First-principles data

crystal; symmetry; case; functional; remark; result
InGaZnO4 (indium gallium zinc oxide); P2/m; vacancy–Si complex (V_O–Si_Ga), ordered cation sublattice, most stable configuration taken separately for each charge state; hybrid DFT (HSE06); not checked against measurements; "lowest eigenvalue of the elastic dipole tensor in charge state +1, with the Fermi level at the VBM (positive for lattice expansion) -15.6 eV; intermediate principal value of the elastic dipole tensor (positive = expansive) for charge state +1, Fermi level at the VBM -12.3 eV; largest principal value of the elastic dipole tensor in charge state +1 with the Fermi level at the VBM (positive for lattice expansion) -2.2 eV"
GaN (gallium mononitride); -; K on the Ga site, most stable geometry for each charge state; DD-r²SCAN; "the spin is unsure; not checked against measurements"; "minimum principal component of the elastic dipole tensor for q = 0 (positive = expansive) 17.8 eV; median of the three elastic dipole tensor eigenvalues for the defect with charge 0 (positive when the crystal tends to expand) 20.5 eV; maximum eigenvalue of the elastic dipole tensor P_ij for q = 0 (positive = expansive) 20.7 eV"
AlN (aluminium nitride); -; vacancy–C complex (V_Al–C_N), most stable geometry for each charge state; hybrid DFT (HSE06); not checked against measurements; "lowest eigenvalue of the elastic dipole tensor in charge state -2, with the Fermi level at the VBM (positive for lattice expansion) -12.7 eV; intermediate principal value of the elastic dipole tensor (positive = expansive) for charge state -2, Fermi level at the VBM 21.3 eV; largest principal value of the elastic dipole tensor in charge state -2 with the Fermi level at the VBM (positive for lattice expansion) 21.3 eV"
Ru (elemental ruthenium); -; B in an interstitial position, in the lowest-lying minimum on its diffusion path; DFT (r2SCAN); the same calculation in PBEsol missed its lab check; "minimum principal component of the elastic dipole tensor (positive = expansive) 17.8 eV; median of the three elastic dipole tensor eigenvalues (positive when the crystal tends to expand) 17.8 eV; highest principal component of the elastic dipole tensor, P_max (positive for expansion of the host) 19.8 eV"